DFT results

Within DD-RSH-CAM, Rh on Hf's site in HfZrO4 (space group P-1) (an ordered alloy) (remark: this charge state isn't settled) is found to have a nearest-neighbor Rh-O distance (charge state -3) of 1.99 Å, a distance of the Rh atom from the lattice site, charge -3 of 0.89 Å, a nearest-neighbor Rh-O distance (charge state -5) of 2.02 Å and a distance of the Rh atom from the lattice site, charge -5 of 1.53 Å.